Calculated properties

## monoclinic NaCaSnBrCl4 in Cm, temperature: 300, phases: crystal
r2SCAN+rVV10 results
DFT-MD volume of the crystalline solid at room temperature: 30.44 Å³ per atom

## cubic PdSbTe in P213
r2SCAN+rVV10 results
electric field gradient Vzz at the Sb site: 21.42 10²¹ V/m²
EFG asymmetry parameter η at Sb: 0.00
highest ¹²¹Sb NQR frequency: 84.4 MHz

## tetragonal CuN3 in I41/amd, (112)-oriented surface
r2SCAN+rVV10 results
remark: perhaps lowered by a distortion
γ_surf: 0.30 J m-2

## Fr2Mg2(SO4)3 in P213, (111) surface
DFT (r2SCAN) results
γ_surf: 0.47 J m-2

## rhombohedral CaGe(BO3)2 in R-3
hybrid DFT (HSE06) results
calculated band gap: 6.70 eV

## triclinic AgMnF6 in P-1
r2SCAN+U results
shear modulus μ: 18 GPa
Young's modulus of elasticity: 45 GPa

## monoclinic CaFeF5 in C2/c
HSE06, on the structure from r2SCAN+U, of the electrons alone, at long wavelengths results
refractive index n: 1.476
birefringence magnitude: 0.026

## tetragonal BN in P42/mmc
DFT (r2SCAN) results
calculated band gap: 0.00 eV
lab value: BN (hexagonal, P63/mmc): band gap = 5.96 eV (quasi-direct)

## Mn5Fe2H12 in R3
DFT (r2SCAN) results
shear modulus μ: 39 GPa
Young's modulus of elasticity: 96 GPa

## rhombohedral Sc2HfB4O in R-3m
DFT (r2SCAN) results
K0: 213 GPa

## monoclinic Na3Li2Cu3Ti4O12 in C2/m
r2SCAN+U results
density ρ: 4.14 g/cm^3
decomposition energy (negative if stable): 24 meV per atom

## trigonal Fe3Cr3W8N16 in P-3m1, gap: HSE06, wavelength: 248, period: 100, width: 30, height: 150
r2SCAN, with independent particles results
real part of the film's complex refractive index at 248 nm: 2.88
thin-film extinction coefficient (k) at λ = 248 nm: 2.10